TaNbO5 [Cm] | DFT-PBEsol | calculated smallest direct gap: 2.693 eV
Cu [Fm-3m], (110) surface, 5.0 Å film | DFT-PBEsol | work function: 4.56 eV; vs measured: work function 4.7 eV (fcc, (110) face)
(100) PdNiGe2 surface [Pmn21], 3.6 Å thin film | RPBE (remark: doubtful: it includes the strain energy of another functional's geometry) | surface energy: 0.81 J/m2
Sb4Se3Te3 [Cm], sheet, 2 layers | r2SCAN+rVV10 (remark: doubtful) | ionization energy: 5.30 eV